crystal  symmetry  method  absolute local spin moment on Pu including SOC [Bohr magnetons]  spin contribution to the total magnetic moment with SOC [μB per formula unit]
Ga3Pu(BO3)4  C2  r²SCAN+U  4.29  4.85